Computed values

Tetraisopropoxohafnium adsorbed on a full inhibitor layer of (dimethylamino)trimethylsilane (bound by SiMe3(NMe2) + H* → SiC3H9* + C2H7N; 2.5 per nm²) on a-HfO2 slab with 6.7 surface OH per nm² (1.19 nm² supercell, gas pressure 10 Pa) was studied in transition-state theory on ωB97M-V//r2SCAN+rVV10 (remark: not checked against measurements; crowded by its periodic images; one patch of a glass that a learned potential made; with estimated vibrations), where its log₁₀ of the equilibrium fractional surface coverage of the undissociated molecule at 250 °C, reactions excluded equals -4.9.